Relaxed structures from a DFT study of these cases:
- tris(acetylacetonato)iridium adsorbed on bare TiN(100)
- the reaction Ir(acac)3 → IrC5H7O2* + C5H7O2* + C5H7O2* (in which further bonds part too; Ir(acac)3 = tris(acetylacetonato)iridium) on bare TiN(100)

They can include metastable forms and reference structures, such as a clean host or a free molecule. Learned potentials proposed many of the starting structures, and made any amorphous part.

A slab (C15H21IrN80O6Ti80), relaxed in r2SCAN+rVV10 with the first 80 atoms held:
203
Lattice="13.3585 0 0 0 13.3585 0 0 0 30" pbc="T T F"
N 0 0 6
N 6.679 0 6
Ti 4.676 0.668 6
Ti 11.355 0.668 6
N 2.672 1.336 6
N 9.351 1.336 6
Ti 0.668 2.004 6
Ti 7.347 2.004 6
N 5.343 2.672 6
N 12.023 2.672 6
Ti 3.34 3.34 6
Ti 10.019 3.34 6
N 1.336 4.008 6
N 8.015 4.008 6
Ti 6.011 4.676 6
Ti 12.691 4.676 6
N 4.008 5.343 6
N 10.687 5.343 6
Ti 2.004 6.011 6
Ti 8.683 6.011 6
N 0 6.679 6
N 6.679 6.679 6
Ti 4.676 7.347 6
Ti 11.355 7.347 6
N 2.672 8.015 6
N 9.351 8.015 6
Ti 0.668 8.683 6
Ti 7.347 8.683 6
N 5.343 9.351 6
N 12.023 9.351 6
Ti 3.34 10.019 6
Ti 10.019 10.019 6
N 1.336 10.687 6
N 8.015 10.687 6
Ti 6.011 11.355 6
Ti 12.691 11.355 6
N 4.008 12.023 6
N 10.687 12.023 6
Ti 2.004 12.691 6
Ti 8.683 12.691 6
Ti 0 0 8.112
Ti 6.679 0 8.112
N 4.676 0.668 8.112
N 11.355 0.668 8.112
Ti 2.672 1.336 8.112
Ti 9.351 1.336 8.112
N 0.668 2.004 8.112
N 7.347 2.004 8.112
Ti 5.343 2.672 8.112
Ti 12.023 2.672 8.112
N 3.34 3.34 8.112
N 10.019 3.34 8.112
Ti 1.336 4.008 8.112
Ti 8.015 4.008 8.112
N 6.011 4.676 8.112
N 12.691 4.676 8.112
Ti 4.008 5.343 8.112
Ti 10.687 5.343 8.112
N 2.004 6.011 8.112
N 8.683 6.011 8.112
Ti 0 6.679 8.112
Ti 6.679 6.679 8.112
N 4.676 7.347 8.112
N 11.355 7.347 8.112
Ti 2.672 8.015 8.112
Ti 9.351 8.015 8.112
N 0.668 8.683 8.112
N 7.347 8.683 8.112
Ti 5.343 9.351 8.112
Ti 12.023 9.351 8.112
N 3.34 10.019 8.112
N 10.019 10.019 8.112
Ti 1.336 10.687 8.112
Ti 8.015 10.687 8.112
N 6.011 11.355 8.112
N 12.691 11.355 8.112
Ti 4.008 12.023 8.112
Ti 10.687 12.023 8.112
N 2.004 12.691 8.112
N 8.683 12.691 8.112
Ti 4.691 0.661 10.241
Ti 11.351 0.668 10.191
N 2.668 1.335 10.246
Ti 0.64 1.992 10.243
Ti 7.353 1.993 10.232
N 5.345 2.669 10.242
Ti 3.338 3.338 10.228
Ti 10.032 3.321 10.222
N 1.333 4.001 10.245
N 8.017 4.006 10.239
Ti 6.006 4.676 10.223
Ti 12.688 4.666 10.229
N 4.004 5.342 10.238
N 10.686 5.34 10.237
Ti 2.001 6.011 10.226
Ti 8.683 6.015 10.226
N -0.001 6.678 10.239
N 6.678 6.678 10.237
Ti 4.674 7.344 10.227
Ti 11.356 7.347 10.223
N 2.674 8.018 10.239
N 9.354 8.018 10.237
Ti 0.671 8.684 10.228
Ti 7.35 8.681 10.225
N 5.348 9.354 10.239
N 12.026 9.356 10.238
Ti 3.347 10.026 10.232
Ti 10.023 10.028 10.223
N 1.335 10.69 10.24
N 8.02 10.692 10.242
Ti 6.02 11.369 10.233
Ti 12.681 11.376 10.229
N 4.01 12.026 10.237
Ti 1.998 12.693 10.236
Ti 8.705 12.707 10.229
N 6.693 0 10.256
N 9.35 1.342 10.256
N 12.018 2.672 10.255
N 10.687 12.02 10.256
N 13.356 13.357 10.256
N 11.341 0.665 12.174
Ti 2.658 1.329 12.239
Ti 5.341 2.673 12.236
Ti 1.326 4.005 12.241
Ti 8.011 4.011 12.23
Ti 4.006 5.345 12.235
Ti 10.691 5.346 12.23
Ti 0.003 6.684 12.235
Ti 6.677 6.682 12.235
Ti 2.676 8.016 12.236
Ti 9.351 8.01 12.232
Ti 5.347 9.347 12.234
Ti 12.021 9.353 12.231
Ti 1.345 10.689 12.235
Ti 8.022 10.674 12.237
Ti 4.023 12.026 12.237
Ti 6.741 0.004 12.303
Ti 13.308 0.002 12.338
N 9.999 3.38 12.312
N 12.7 11.323 12.322
N 8.706 12.686 12.317
N 4.678 0.676 12.379
Ti 9.371 1.364 12.389
N 0.675 2.01 12.387
N 7.356 2.015 12.383
Ti 12.002 2.642 12.363
N 3.338 3.338 12.392
N 6.008 4.676 12.39
N 12.685 4.673 12.397
N 2.001 6.011 12.392
N 8.682 6.014 12.391
N 4.676 7.347 12.393
N 11.356 7.348 12.39
N 0.67 8.683 12.391
N 7.351 8.681 12.391
N 3.347 10.021 12.4
N 10.022 10.015 12.382
N 6.025 11.351 12.369
Ti 10.68 12.031 12.394
N 1.999 12.692 12.403
O 9.837 1.49 14.423
O 10.89 12.423 14.425
H 5.038 13.254 14.534
C 11.157 1.996 14.559
C 12.143 13.026 14.613
O 7.521 12.946 14.708
C 12.203 1.053 14.752
H 13.227 11.179 14.825
H 10.525 4.02 14.929
H 4.679 11.542 14.93
H 13.143 1.457 15.117
C 5.245 12.434 15.221
C 6.716 12.139 15.311
C 13.122 12.143 15.333
C 11.175 3.261 15.379
H 0.749 12.612 15.399
H 12.184 3.675 15.456
Ir 9.393 13.248 15.655
C 7.078 11.024 16.075
H 4.895 12.724 16.216
H 6.269 10.344 16.312
H 12.758 11.943 16.348
H 10.795 3.078 16.394
C 8.301 10.76 16.699
O 8.028 0.779 16.848
H 9.211 8.848 16.82
O 9.28 11.571 16.77
O 10.921 0.251 16.885
C 8.516 9.455 17.406
H 7.59 8.898 17.529
C 10.774 0.814 18.021
C 8.322 1.291 17.977
H 6.734 2.703 18.071
H 12.759 1.548 18.214
H 8.979 9.631 18.377
C 9.591 1.32 18.563
C 7.153 1.907 18.69
C 12.059 0.935 18.787
H 6.372 1.157 18.822
H 12.512 13.306 18.896
H 9.667 1.785 19.536
H 7.431 2.314 19.659
H 11.913 1.379 19.768

A slab (C15H21IrN80O6Ti80), relaxed in r2SCAN+rVV10 with the first 80 atoms held:
203
Lattice="13.3585 0 0 0 13.3585 0 0 0 30" pbc="T T F"
N 0 0 6
N 6.679 0 6
Ti 4.676 0.668 6
Ti 11.355 0.668 6
N 2.672 1.336 6
N 9.351 1.336 6
Ti 0.668 2.004 6
Ti 7.347 2.004 6
N 5.343 2.672 6
N 12.023 2.672 6
Ti 3.34 3.34 6
Ti 10.019 3.34 6
N 1.336 4.008 6
N 8.015 4.008 6
Ti 6.011 4.676 6
Ti 12.691 4.676 6
N 4.008 5.343 6
N 10.687 5.343 6
Ti 2.004 6.011 6
Ti 8.683 6.011 6
N 0 6.679 6
N 6.679 6.679 6
Ti 4.676 7.347 6
Ti 11.355 7.347 6
N 2.672 8.015 6
N 9.351 8.015 6
Ti 0.668 8.683 6
Ti 7.347 8.683 6
N 5.343 9.351 6
N 12.023 9.351 6
Ti 3.34 10.019 6
Ti 10.019 10.019 6
N 1.336 10.687 6
N 8.015 10.687 6
Ti 6.011 11.355 6
Ti 12.691 11.355 6
N 4.008 12.023 6
N 10.687 12.023 6
Ti 2.004 12.691 6
Ti 8.683 12.691 6
Ti 0 0 8.112
Ti 6.679 0 8.112
N 4.676 0.668 8.112
N 11.355 0.668 8.112
Ti 2.672 1.336 8.112
Ti 9.351 1.336 8.112
N 0.668 2.004 8.112
N 7.347 2.004 8.112
Ti 5.343 2.672 8.112
Ti 12.023 2.672 8.112
N 3.34 3.34 8.112
N 10.019 3.34 8.112
Ti 1.336 4.008 8.112
Ti 8.015 4.008 8.112
N 6.011 4.676 8.112
N 12.691 4.676 8.112
Ti 4.008 5.343 8.112
Ti 10.687 5.343 8.112
N 2.004 6.011 8.112
N 8.683 6.011 8.112
Ti 0 6.679 8.112
Ti 6.679 6.679 8.112
N 4.676 7.347 8.112
N 11.355 7.347 8.112
Ti 2.672 8.015 8.112
Ti 9.351 8.015 8.112
N 0.668 8.683 8.112
N 7.347 8.683 8.112
Ti 5.343 9.351 8.112
Ti 12.023 9.351 8.112
N 3.34 10.019 8.112
N 10.019 10.019 8.112
Ti 1.336 10.687 8.112
Ti 8.015 10.687 8.112
N 6.011 11.355 8.112
N 12.691 11.355 8.112
Ti 4.008 12.023 8.112
Ti 10.687 12.023 8.112
N 2.004 12.691 8.112
N 8.683 12.691 8.112
Ti 4.691 0.66 10.24
Ti 11.361 0.651 10.232
N 2.674 1.334 10.246
Ti 0.655 1.977 10.23
Ti 7.347 1.971 10.238
N 5.343 2.669 10.234
N 12.02 2.67 10.244
Ti 3.336 3.34 10.229
Ti 10.015 3.324 10.23
N 1.333 4.003 10.24
N 8.015 4.004 10.23
Ti 6.012 4.675 10.222
Ti 12.694 4.682 10.224
N 4.007 5.342 10.236
N 10.685 5.335 10.235
Ti 2.005 6.019 10.221
Ti 8.686 6.019 10.218
N 0 6.681 10.234
N 6.679 6.679 10.236
Ti 4.675 7.344 10.221
Ti 11.349 7.335 10.214
N 2.673 8.018 10.235
N 9.353 8.022 10.235
Ti 0.668 8.681 10.22
Ti 7.346 8.682 10.225
N 5.347 9.357 10.238
N 12.022 9.354 10.229
Ti 3.344 10.021 10.229
Ti 10.022 10.036 10.228
N 1.335 10.688 10.235
N 8.019 10.691 10.245
Ti 6.024 11.376 10.243
Ti 12.69 11.399 10.224
N 4.001 12.026 10.248
Ti 1.975 12.701 10.237
Ti 8.693 12.706 10.236
N 13.355 0.003 10.273
N 9.357 1.334 10.264
N 10.684 12.026 10.273
N 6.685 13.355 10.257
Ti 2.665 1.344 12.238
Ti 5.334 2.681 12.227
Ti 12.023 2.687 12.237
Ti 1.338 4.016 12.232
Ti 8.015 4.011 12.218
Ti 4.006 5.346 12.232
Ti 10.683 5.344 12.23
Ti -0.001 6.68 12.23
Ti 6.68 6.681 12.232
Ti 2.674 8.012 12.232
Ti 9.355 8.013 12.229
Ti 12.02 9.347 12.214
Ti 5.342 9.352 12.233
Ti 1.343 10.668 12.229
Ti 8.025 10.677 12.241
N 12.69 11.285 12.236
Ti 4.008 12.02 12.239
N 11.354 0.707 12.32
N 0.683 2.042 12.345
N 7.339 2.043 12.291
N 8.697 12.673 12.348
N 4.674 0.671 12.406
Ti 9.354 1.347 12.36
N 3.336 3.342 12.396
N 10.017 3.353 12.373
N 6.009 4.679 12.38
N 12.69 4.681 12.388
N 2.004 6.016 12.389
N 8.683 6.014 12.384
N 4.677 7.346 12.388
N 11.354 7.344 12.381
N 0.669 8.678 12.377
N 7.35 8.68 12.39
N 3.342 10.019 12.397
N 10.024 10.011 12.382
N 6.001 11.332 12.368
Ti 10.68 12.021 12.401
N 1.993 12.688 12.405
Ti 6.697 13.346 12.365
Ti 13.334 13.347 12.527
O 11.257 12.294 14.388
O 8.931 1.186 14.489
C 12.647 12.424 14.521
H 7.377 3.23 14.591
H 12.928 10.278 14.55
C 7.622 1.095 14.734
C 13.229 0.31 14.929
H 5.865 2.334 14.933
H 1.042 11.222 14.897
C 6.954 13.236 14.932
H 0.956 0.29 15.009
H 13.027 3.537 15.007
H 7.054 9.941 14.969
C 13.311 11.177 15.043
C 6.946 2.37 15.108
H 5.877 13.305 15.067
H 5.639 10.986 15.2
C 7.535 12.006 15.326
C 12.617 1.464 15.399
H 1.108 2.567 15.373
C 6.662 10.802 15.524
C 0.057 2.715 15.622
O 8.766 11.832 15.641
Ir 10.104 0.001 15.707
O 11.36 1.58 15.698
H 13.126 11.055 16.115
H 7.11 2.532 16.179
H 6.671 10.521 16.581
H 13.327 3.035 16.663
O 11.188 12.312 17.013
O 9.02 0.991 17.083
C 9.2 0.803 18.332
C 11.023 12.435 18.272
H 11.762 10.513 18.817
H 12.97 11.789 18.839
C 10.114 13.281 18.918
H 7.265 1.434 18.966
H 8.487 2.698 18.989
C 11.931 11.558 19.085
C 8.311 1.642 19.205
H 10.122 13.251 19.999
H 11.777 11.685 20.154
H 8.48 1.458 20.263

A slab (C15H21IrN80O6Ti80), relaxed in r2SCAN+rVV10 with the first 80 atoms held:
203
Lattice="13.3585 0 0 0 13.3585 0 0 0 30" pbc="T T F"
N 0 0 6
N 6.679 0 6
Ti 4.676 0.668 6
Ti 11.355 0.668 6
N 2.672 1.336 6
N 9.351 1.336 6
Ti 0.668 2.004 6
Ti 7.347 2.004 6
N 5.343 2.672 6
N 12.023 2.672 6
Ti 3.34 3.34 6
Ti 10.019 3.34 6
N 1.336 4.008 6
N 8.015 4.008 6
Ti 6.011 4.676 6
Ti 12.691 4.676 6
N 4.008 5.343 6
N 10.687 5.343 6
Ti 2.004 6.011 6
Ti 8.683 6.011 6
N 0 6.679 6
N 6.679 6.679 6
Ti 4.676 7.347 6
Ti 11.355 7.347 6
N 2.672 8.015 6
N 9.351 8.015 6
Ti 0.668 8.683 6
Ti 7.347 8.683 6
N 5.343 9.351 6
N 12.023 9.351 6
Ti 3.34 10.019 6
Ti 10.019 10.019 6
N 1.336 10.687 6
N 8.015 10.687 6
Ti 6.011 11.355 6
Ti 12.691 11.355 6
N 4.008 12.023 6
N 10.687 12.023 6
Ti 2.004 12.691 6
Ti 8.683 12.691 6
Ti 0 0 8.112
Ti 6.679 0 8.112
N 4.676 0.668 8.112
N 11.355 0.668 8.112
Ti 2.672 1.336 8.112
Ti 9.351 1.336 8.112
N 0.668 2.004 8.112
N 7.347 2.004 8.112
Ti 5.343 2.672 8.112
Ti 12.023 2.672 8.112
N 3.34 3.34 8.112
N 10.019 3.34 8.112
Ti 1.336 4.008 8.112
Ti 8.015 4.008 8.112
N 6.011 4.676 8.112
N 12.691 4.676 8.112
Ti 4.008 5.343 8.112
Ti 10.687 5.343 8.112
N 2.004 6.011 8.112
N 8.683 6.011 8.112
Ti 0 6.679 8.112
Ti 6.679 6.679 8.112
N 4.676 7.347 8.112
N 11.355 7.347 8.112
Ti 2.672 8.015 8.112
Ti 9.351 8.015 8.112
N 0.668 8.683 8.112
N 7.347 8.683 8.112
Ti 5.343 9.351 8.112
Ti 12.023 9.351 8.112
N 3.34 10.019 8.112
N 10.019 10.019 8.112
Ti 1.336 10.687 8.112
Ti 8.015 10.687 8.112
N 6.011 11.355 8.112
N 12.691 11.355 8.112
Ti 4.008 12.023 8.112
Ti 10.687 12.023 8.112
N 2.004 12.691 8.112
N 8.683 12.691 8.112
N 0.004 -0.001 10.24
Ti 4.685 0.648 10.241
Ti 11.353 0.67 10.22
N 2.676 1.332 10.248
N 9.35 1.332 10.241
Ti 0.666 2.003 10.226
Ti 7.343 1.985 10.227
N 5.342 2.667 10.23
N 12.022 2.672 10.237
Ti 3.341 3.338 10.227
Ti 10.02 3.343 10.224
N 1.335 4.004 10.238
N 8.016 4.007 10.232
Ti 6.012 4.673 10.219
Ti 12.69 4.675 10.225
N 4.007 5.34 10.235
N 10.687 5.346 10.239
Ti 2.001 6.004 10.219
Ti 8.686 6.024 10.23
N 6.679 6.683 10.236
N 13.357 6.681 10.239
Ti 4.673 7.341 10.221
Ti 11.349 7.352 10.232
N 2.673 8.015 10.234
N 9.351 8.02 10.228
Ti 0.673 8.687 10.229
Ti 7.358 8.696 10.226
N 5.343 9.354 10.239
N 12.021 9.354 10.239
Ti 3.338 10.037 10.224
Ti 10.005 10.02 10.238
N 1.338 10.688 10.23
Ti 6.013 11.376 10.241
Ti 12.699 11.354 10.231
N 10.683 12.023 10.246
Ti 2.02 12.682 10.243
Ti 8.661 12.682 10.24
N 6.679 -0.001 10.257
N 8.009 10.691 10.259
N 4.013 12.022 10.26
Ti 13.353 0.005 12.232
Ti 2.674 1.333 12.244
Ti 9.36 1.334 12.238
Ti 5.344 2.679 12.224
Ti 12.021 2.675 12.235
Ti 1.335 4.006 12.235
Ti 8.019 4.015 12.221
Ti 4.007 5.342 12.231
Ti 10.689 5.345 12.236
Ti -0.001 6.679 12.235
Ti 6.671 6.674 12.226
Ti 2.672 8.002 12.222
Ti 9.348 8.021 12.238
Ti 5.337 9.334 12.229
Ti 12.033 9.351 12.231
Ti 1.342 10.69 12.244
Ti 10.685 12.024 12.238
N 7.356 2.019 12.331
N 7.336 8.67 12.343
N 3.343 9.996 12.337
Ti 7.978 10.696 12.322
N 6.007 11.351 12.333
Ti 4.033 12.007 12.345
Ti 6.682 0.029 12.358
N 4.665 0.682 12.375
N 11.358 0.67 12.389
N 0.668 2.004 12.392
N 3.337 3.341 12.391
N 10.019 3.343 12.394
N 6.012 4.675 12.385
N 12.69 4.677 12.392
N 2.003 6.008 12.389
N 8.68 6.013 12.395
N 4.673 7.342 12.391
N 11.357 7.351 12.395
N 0.67 8.679 12.393
N 10.026 10.029 12.371
N 12.689 11.357 12.394
N 2.003 12.696 12.378
N 8.697 12.698 12.378
H 9.509 9.248 14.414
O 6.72 0.086 14.54
H 2.312 10.13 14.525
H 1.244 11.581 14.514
H 8.711 7.64 14.633
O 4.315 11.641 14.649
H 5.796 2.414 14.696
H 7.428 3.129 14.661
O 7.328 10.447 14.672
C 8.866 8.644 15.056
C 2.018 11.028 15.07
C 7.326 1.029 15.245
C 6.775 2.418 15.183
C 7.556 9.337 15.302
C 3.218 11.891 15.331
Ir 6.134 11.844 15.671
H 9.378 8.493 16.009
H 1.558 10.731 16.014
C 8.354 0.757 16.143
H 6.636 2.791 16.201
C 6.697 8.722 16.214
C 3.095 12.88 16.299
H 8.914 1.613 16.505
H 6.969 7.711 16.492
H 2.092 13.075 16.659
O 7.822 11.877 16.767
C 8.602 12.903 16.789
O 5.377 13.294 16.821
C 4.128 0.217 16.923
C 5.62 9.275 16.909
O 5.307 10.513 16.921
H 10.477 11.996 17.216
H 4.112 2.303 17.344
H 3.768 8.326 17.327
C 9.805 12.734 17.664
H 10.35 0.309 17.785
C 3.833 1.367 17.837
C 4.759 8.412 17.781
H 5.172 7.414 17.905
H 2.776 1.418 18.091
H 9.507 12.347 18.64
H 4.432 1.286 18.745
H 4.628 8.885 18.755

A slab (C15H21IrN80O6Ti80), relaxed in r2SCAN+rVV10 with the first 80 atoms held:
203
Lattice="13.3585 0 0 0 13.3585 0 0 0 30" pbc="T T F"
N 0 0 6
N 6.679 0 6
Ti 4.676 0.668 6
Ti 11.355 0.668 6
N 2.672 1.336 6
N 9.351 1.336 6
Ti 0.668 2.004 6
Ti 7.347 2.004 6
N 5.343 2.672 6
N 12.023 2.672 6
Ti 3.34 3.34 6
Ti 10.019 3.34 6
N 1.336 4.008 6
N 8.015 4.008 6
Ti 6.011 4.676 6
Ti 12.691 4.676 6
N 4.008 5.343 6
N 10.687 5.343 6
Ti 2.004 6.011 6
Ti 8.683 6.011 6
N 0 6.679 6
N 6.679 6.679 6
Ti 4.676 7.347 6
Ti 11.355 7.347 6
N 2.672 8.015 6
N 9.351 8.015 6
Ti 0.668 8.683 6
Ti 7.347 8.683 6
N 5.343 9.351 6
N 12.023 9.351 6
Ti 3.34 10.019 6
Ti 10.019 10.019 6
N 1.336 10.687 6
N 8.015 10.687 6
Ti 6.011 11.355 6
Ti 12.691 11.355 6
N 4.008 12.023 6
N 10.687 12.023 6
Ti 2.004 12.691 6
Ti 8.683 12.691 6
Ti 0 0 8.112
Ti 6.679 0 8.112
N 4.676 0.668 8.112
N 11.355 0.668 8.112
Ti 2.672 1.336 8.112
Ti 9.351 1.336 8.112
N 0.668 2.004 8.112
N 7.347 2.004 8.112
Ti 5.343 2.672 8.112
Ti 12.023 2.672 8.112
N 3.34 3.34 8.112
N 10.019 3.34 8.112
Ti 1.336 4.008 8.112
Ti 8.015 4.008 8.112
N 6.011 4.676 8.112
N 12.691 4.676 8.112
Ti 4.008 5.343 8.112
Ti 10.687 5.343 8.112
N 2.004 6.011 8.112
N 8.683 6.011 8.112
Ti 0 6.679 8.112
Ti 6.679 6.679 8.112
N 4.676 7.347 8.112
N 11.355 7.347 8.112
Ti 2.672 8.015 8.112
Ti 9.351 8.015 8.112
N 0.668 8.683 8.112
N 7.347 8.683 8.112
Ti 5.343 9.351 8.112
Ti 12.023 9.351 8.112
N 3.34 10.019 8.112
N 10.019 10.019 8.112
Ti 1.336 10.687 8.112
Ti 8.015 10.687 8.112
N 6.011 11.355 8.112
N 12.691 11.355 8.112
Ti 4.008 12.023 8.112
Ti 10.687 12.023 8.112
N 2.004 12.691 8.112
N 8.683 12.691 8.112
Ti 4.677 0.665 10.223
Ti 11.355 0.666 10.225
N 2.672 1.336 10.236
N 9.351 1.336 10.239
Ti 0.667 2.007 10.223
Ti 7.348 2.006 10.225
N 5.344 2.673 10.239
N 12.021 2.675 10.241
Ti 3.34 3.336 10.223
Ti 10.015 3.339 10.227
N 1.336 4.008 10.237
N 8.016 4.01 10.24
Ti 6.018 4.684 10.234
Ti 12.691 4.683 10.23
N 4.007 5.344 10.242
N 10.683 5.346 10.243
Ti 1.997 6.013 10.227
Ti 8.672 6.017 10.237
N -0.001 6.681 10.225
N 6.681 6.678 10.249
Ti 4.693 7.348 10.233
Ti 11.364 7.358 10.232
N 2.672 8.015 10.238
N 9.351 8.015 10.249
Ti 0.651 8.683 10.232
Ti 7.339 8.673 10.233
N 5.344 9.35 10.225
N 12.021 9.353 10.248
Ti 3.347 10.018 10.227
Ti 10.03 10.014 10.237
N 1.336 10.686 10.242
N 8.019 10.684 10.243
Ti 6.011 11.348 10.23
Ti 12.684 11.346 10.234
N 4.007 12.023 10.237
N 10.686 12.021 10.239
Ti 2.004 12.695 10.222
Ti 8.686 12.692 10.227
N -0.001 13.357 10.239
N 6.681 13.356 10.241
Ti 0.002 0.004 12.232
Ti 2.672 1.336 12.232
Ti 9.351 1.336 12.236
Ti 5.341 2.668 12.232
Ti 12.02 2.674 12.236
Ti 1.338 4.003 12.231
Ti 8.014 4.004 12.239
Ti 4.001 5.34 12.232
Ti 10.676 5.35 12.242
Ti 0.004 6.678 12.239
Ti 2.672 8.015 12.223
Ti 5.34 9.353 12.24
Ti 1.343 10.69 12.232
Ti 8.026 10.68 12.243
Ti 4.005 12.028 12.231
Ti 10.688 12.026 12.239
Ti 6.682 13.357 12.236
Ti 6.685 6.68 12.304
N 11.352 7.341 12.326
Ti 9.352 8.015 12.259
N 7.35 8.689 12.328
Ti 12.017 9.352 12.305
N 4.676 0.667 12.39
N 11.356 0.67 12.392
N 0.667 2.005 12.39
N 7.346 2.002 12.392
N 3.339 3.338 12.392
N 10.018 3.338 12.394
N 6.006 4.666 12.386
N 12.687 4.669 12.382
N 2.007 6.009 12.389
N 8.688 6.01 12.39
N 4.665 7.341 12.375
N 0.679 8.689 12.375
N 3.337 10.021 12.389
N 10.014 10.02 12.39
N 6.015 11.362 12.382
N 12.697 11.365 12.385
N 2.005 12.692 12.392
N 8.684 12.692 12.394
H 12.818 6.02 14.444
H 5.865 10.017 14.444
H 0.593 7.441 14.587
H 4.74 8.589 14.585
H 5.641 6.426 14.917
H 13.063 9.611 14.915
C 13.067 6.941 14.991
C 5.619 9.096 14.991
H 8.067 3.905 15.124
H 6.311 4.202 15.103
C 6.633 6.802 15.146
C 11.882 7.846 15.078
C 6.809 8.198 15.087
C 12.067 9.241 15.138
H 12.406 11.839 15.1
H 10.652 12.146 15.107
O 10.752 7.247 15.166
O 7.934 8.805 15.178
C 7.236 4.408 15.636
C 11.475 11.639 15.627
C 7.529 5.876 15.713
C 11.175 10.173 15.703
H 13.312 6.607 16.005
H 5.367 9.431 16.003
O 8.592 6.163 16.363
Ir 9.349 8.028 16.386
O 10.109 9.891 16.352
H 7.198 3.981 16.641
H 11.507 12.066 16.631
O 10.719 7.418 17.72
O 7.991 8.639 17.732
C 10.512 7.523 18.974
C 8.21 8.536 18.985
H 11.887 6.005 19.552
H 12.545 7.633 19.595
C 9.364 8.03 19.593
H 6.177 8.453 19.607
H 6.865 10.069 19.591
C 11.656 7.038 19.817
C 7.077 9.027 19.838
H 9.37 8.031 20.674
H 11.441 7.1 20.88
H 7.294 8.944 20.899
